Computed values

With r2SCAN with HSE06's shift, we obtain for amorphous Al80Si20 oxynitride with 34% N (remark: a learned potential made the glass) a calculated Tauc gap of 4.93 eV and a refractive index at 633 nm of 1.798.
Calculations on amorphous As40S50Se10 with r2SCAN+rVV10 (remark: a learned potential made the glass) yield a density of 3.346 g/cm³, a Young's modulus of 15.3 GPa, a mean coordination of 2.40, a mean bond length of 2.308 Å and a formation energy of -0.0612 eV/atom.
With DFT-r2SCAN, we obtain for amorphous Ta81Al19 oxide (remark: a learned potential made the glass) a static dielectric constant of 16.4.
Calculations on Hf–Al–Ti–O glass (24.2 at.% Hf, 7.3 at.% Al, 3.1 at.% Ti and 65.5 at.% O) with DFT-r2SCAN (remark: a learned potential made the glass) yield a static dielectric constant of 16.9.
With DFT-r2SCAN, we obtain for GeSeS glass (atomic ratio Ge:Se:S = 31:57:12) (remark: a learned potential made the glass) a static dielectric constant of 7.44.
Calculations on amorphous Zr57Si43 oxynitride with 40% N with DFT-r2SCAN (remark: a learned potential made the glass) yield a static dielectric constant of 16.4.
With DFT-r2SCAN, we obtain for Si–Al–Sr–O glass (29.4 at.% Si, 3.1 at.% Al, 2.1 at.% Sr and 65.5 at.% O) (remark: a learned potential made the glass) a static dielectric constant of 4.55.
With r2SCAN+rVV10, we obtain for Ta–Hf–Y–O glass (14.2 at.% Ta, 10.3 at.% Hf, 7.7 at.% Y and 67.7 at.% O) (remark: a learned potential made the glass) a density of 7.949 g/cm³, a Young's modulus of 114 GPa, a mean coordination of the cations of 6.21, a mean bond length of 2.108 Å and a formation energy of -3.45 eV/atom.